Simulation summary

Q: What does HSE06 on r2SCAN geometries give for a Zn atom (bonded to 4 O at 1.87 to 2.14 Å) in amorphous InGaZnO4 (cooled at 270 K/ps) (defect-free, quenched sample 5) (remark: such values missed their lab check; a learned potential made the glass)?
A: The quadrupole coupling C_Q of ⁶⁷Zn is 30.7 MHz.